We ran r2SCAN on an isolated Ag atom dissolved in borosilicate glass (B/Si = 4/15) (q = +1, midgap Fermi level, mean over the most stable site in each supercell) (remark: not checked against measurements; the glass is a bond-switching model) and found that its solution energy referenced to bulk Ag is 1.85 eV and its insertion energy relative to an isolated Ag atom is -1.02 eV.
We ran r2SCAN on interstitial La in a-SiCN:H with 21 at.% H (total cell charge 0, mean over cells of the lowest-energy site) (remark: not checked against measurements; the glass is a bond-switching model; the guest binds to a flaw of the glass in some cells; the glass settled further in some cells) and found that its solution energy referenced to bulk La is -3.34 eV and its insertion energy relative to an isolated La atom is -7.27 eV.
We ran r2SCAN on Pd substituting for N in zirconium nitride [Fm-3m] (remark: not checked against measurements) and found that its defect formation energy of dissolved Pd, chemical potentials set by bulk Pd and N2 is 6.10 eV.
When interstitially incorporated Mo in amorphous GeSe (q = +6, midgap Fermi level, mean over the most stable site in each supercell) is calculated with r2SCAN (remark: not checked against measurements; a learned potential made the glass; an electronic state is unsure), the solution energy referenced to bulk Mo is 3.63 eV and the insertion energy relative to an isolated Mo atom is -1.98 eV.
We ran RPBE on r²SCAN geometries on Zn substituting for Al in niobium trialuminide [I4/mmm] (most favorable crystallographically distinct site, rich conditions limited only by the pure elements or spontaneous vacancies, no other intermetallics or compounds included) (remark: not checked against measurements) and found that its solution energy of Zn under Nb-rich conditions, relative to bulk Zn is -0.20 eV and its solution energy of Zn under Al-rich conditions, relative to bulk Zn is 0.36 eV.
We ran optB86b-vdW on r²SCAN geometries on Ir substituting for Ta in tantalum nitride [P-6m2] (rich limits from the elemental reference phases or the onset of spontaneous vacancy formation, neglecting secondary compound phases) (remark: not checked against measurements; may not be converged with the cell's size) and found that its solution energy of Ir under Ta-rich conditions, relative to bulk Ir is 4.87 eV and its solution energy of Ir under N-rich conditions, relative to bulk Ir is 2.20 eV.
We ran r2SCAN on an extra In atom in amorphous MoN (relaxed from the largest voids, mean over sites) (remark: not checked against measurements; a learned potential made the glass) and found that its solution energy referenced to bulk In is 1.41 eV.
When Cr substituting for Al in titanium trialuminide [I4/mmm] (lowest-energy inequivalent site) is calculated with RPBE on r²SCAN geometries (remark: not checked against measurements), the dissolution energy of Cr with elemental bulk Cr and Al as reference states is 1.32 eV.
We ran HSE06 on r²SCAN geometries on interstitially incorporated Co in amorphous Y2Si2O7 (q = +2, midgap Fermi level, mean over the most stable site in each supercell) (remark: not checked against measurements; a learned potential made the glass) and found that its insertion energy relative to an isolated Co atom is -3.36 eV.
When an interstitial Co atom in nickel disilicide [Fm-3m] is calculated with r2SCAN (remark: not checked against measurements; it pushes an atom of Ni off its site), the solution energy of Co relative to bulk Co is 0.35 eV.
When one Ne atom in amorphous phase of La2Si2O7 (at the minimum-energy site of one simulation cell, centre 2.55 Å from the closest atom of the guest-free glass, closest contact Ne···O = 2.59 Å) is calculated with rev-vdW-DF2 on r²SCAN+rVV10 geometries (remark: not checked against measurements; a learned potential made the glass), the gas insertion energy E_ins (w.r.t. the free gas, negative for binding) is 0.19 eV.
When Be substituting for Ti in pentatitanium trisilicide [P63/mcm] (most favorable crystallographically distinct site, rich conditions limited only by the pure elements or spontaneous vacancies, no other intermetallics or compounds included) is calculated with r2SCAN (remark: not checked against measurements), the solution energy of Be under Ti-rich conditions, relative to bulk Be is 1.87 eV and the solution energy of Be under Si-rich conditions, relative to bulk Be is 0.56 eV.
When the V_B–F complex in tantalum diboride [P6/mmm] (F adjacent to 1 B, including the cost of creating the vacancy, HF as F source with H2 as by-product, elemental reservoir for the removed B) is calculated with r²SCAN+rVV10 on rescaled r²SCAN geometries (remark: not checked against measurements; the real crystal is probably full of vacancies, unlike this ideal one), the solution energy without ZPE correction is 3.60 eV and the heat of solution with the ZPE correction calculated in r2SCAN is 3.57 eV.
When the V_Rh–S complex in rhodium silicide [Pnma] (S neighbouring 4 Si and 1 Rh, vacancy creation included, S from H2S precursor giving off H2, Rh removed to its elemental phase) is calculated with PBEsol on rescaled r²SCAN geometries (remark: not checked against measurements), the solution energy without ZPE correction is 3.18 eV and the heat of solution with the ZPE correction calculated in r2SCAN is 3.10 eV.
When Cr substituting for Al in AlCTi2 [P63/mmc] is calculated with optB86b-vdW on r²SCAN geometries (remark: not checked against measurements), the dissolution energy of Cr with elemental bulk Cr and Al as reference states is 2.35 eV.
When an interstitial Ga atom in ditungsten carbide [P-31m] is calculated with r2SCAN (remark: not checked against measurements), the solution energy of Ga relative to bulk Ga is 4.72 eV.
We ran r²SCAN+rVV10 on r²SCAN geometries on interstitially incorporated Ni in amorphous WO3 (q = +2, midgap Fermi level, mean over the most stable site in each supercell) (remark: not checked against measurements; a learned potential made the glass; the glass settled further in some cells) and found that its solution energy referenced to bulk Ni is -2.67 eV and its insertion energy relative to an isolated Ni atom is -7.52 eV.
We ran r²SCAN on r²SCAN+rVV10 geometries on one He atom in amorphous As2Se3 (at one cell's lowest site, centred 3.2 Å from the nearest atom of the undisturbed glass, closest contact He to As 3.24 Å) (remark: not checked against measurements; a learned potential made the glass) and found that its gas insertion energy E_ins (w.r.t. the free gas, negative for binding) is 0.03 eV.
When an extra Co atom in amorphous Al3O3N (charge +1, Fermi level at mid-gap, mean over cells' lowest sites) is calculated with r²SCAN+rVV10 on r²SCAN geometries (remark: not checked against measurements; a learned potential made the glass), the solution energy referenced to bulk Co is 1.53 eV and the insertion energy relative to an isolated Co atom is -3.36 eV.
We ran r²SCAN on r²SCAN+rVV10 geometries on one N2 molecule in amorphous phase of Ga2O3 (at the minimum-energy site of one simulation cell, centre 2.12 Å from the closest atom of the guest-free glass, closest contact N···O = 2.47 Å) (remark: not checked against measurements; a learned potential made the glass) and found that its gas insertion energy E_ins (w.r.t. the free gas, negative for binding) is 1.25 eV.
When Mg substituting for Ni in Al3Ni2 [P-3m1] (rich limits from the elemental reference phases or the onset of spontaneous vacancy formation, neglecting secondary compound phases) is calculated with RPBE on r²SCAN geometries (remark: not checked against measurements), the solution energy of Mg under Ni-rich conditions, relative to bulk Mg is 2.51 eV and the solution energy of Mg under Al-rich conditions, relative to bulk Mg is 1.03 eV.
When Ta substituting for Ti in titanium carbide [Fm-3m] (rich limits from the elemental reference phases or the onset of spontaneous vacancy formation, neglecting secondary compound phases) is calculated with optB86b-vdW on r²SCAN geometries (remark: not checked against measurements), the solution energy of Ta under Ti-rich conditions, relative to bulk Ta is -1.11 eV and the solution energy of Ta under C-rich conditions, relative to bulk Ta is -1.98 eV.
We ran optB86b-vdW on r²SCAN geometries on Y on Si's site in RuSi [Pm-3m] (rich limits set by the pure elements or spontaneous vacancies, ignoring other compounds) (remark: not checked against measurements) and found that its solution energy of Y under Ru-rich conditions, relative to bulk Y is 0.12 eV and its solution energy of Y under Si-rich conditions, relative to bulk Y is 0.72 eV.
When one Kr atom in amorphous phase of Zr2Al2O7 (at the minimum-energy site of one simulation cell, centre 1.58 Å from the closest atom of the guest-free glass, closest contact Kr···O = 2.58 Å) is calculated with r²SCAN on r²SCAN+rVV10 geometries (remark: not checked against measurements; a learned potential made the glass; bonds of the glass change), the gas insertion energy E_ins (w.r.t. the free gas, negative for binding) is 3.15 eV.
We ran PBEsol on r²SCAN geometries on W substituting for Al in platinum dialuminide [Fm-3m] (rich limits from the elemental reference phases or the onset of spontaneous vacancy formation, neglecting secondary compound phases) (remark: not checked against measurements) and found that its solution energy of W under Pt-rich conditions, relative to bulk W is 1.39 eV and its solution energy of W under Al-rich conditions, relative to bulk W is 2.69 eV.
When one excess Sc atom in hydrogenated a-SiN at 20 at.% H (total cell charge 0, mean over cells of the lowest-energy site) is calculated with r²SCAN+rVV10 on r²SCAN geometries (remark: not checked against measurements; the glass is a bond-switching model; the guest binds to a flaw of the glass in some cells), the solution energy referenced to bulk Sc is -1.15 eV and the insertion energy relative to an isolated Sc atom is -5.35 eV.
We ran RPBE on r²SCAN geometries on Fe substituting for Ti in titanium monosilicide [Pnma] (remark: not checked against measurements) and found that its dissolution energy of Fe with elemental bulk Fe and Ti as reference states is 2.06 eV.
When interstitial Pd in MoC [P-6m2] is calculated with optB86b-vdW on r²SCAN geometries (remark: not checked against measurements; it pushes an atom of C off its site), the solution energy of Pd relative to bulk Pd is 9.33 eV.
When an extra Mo atom in amorphous TaC (relaxed from the largest voids, mean over sites) is calculated with PBEsol on r²SCAN geometries (remark: not checked against measurements; a learned potential made the glass; an estimate, as the glass settled further at some sites; the glass settled further at some sites), the solution energy referenced to bulk Mo is -0.78 eV.
When interstitially incorporated Ga in amorphous Ga2O3 (q = +3, midgap Fermi level, mean over the most stable site in each supercell) is calculated with PBEsol on r²SCAN geometries (remark: not checked against measurements; a learned potential made the glass), the solution energy referenced to bulk Ga is -2.95 eV and the insertion energy relative to an isolated Ga atom is -6.02 eV.
We ran optB86b-vdW on r²SCAN geometries on K substituting for Mo in dimolybdenum carbide [Pbcn] (rich limits from the elemental reference phases or the onset of spontaneous vacancy formation, neglecting secondary compound phases) (remark: not checked against measurements) and found that its solution energy of K under Mo-rich conditions, relative to bulk K is 5.67 eV and its solution energy of K under C-rich conditions, relative to bulk K is 5.39 eV.
We ran RPBE on r²SCAN geometries on Ga on Nb's site in NbC [Fm-3m] (remark: not checked against measurements; the ideal crystal is unstable in this method) and found that its dissolution energy of Ga with elemental bulk Ga and Nb as reference states is 3.95 eV.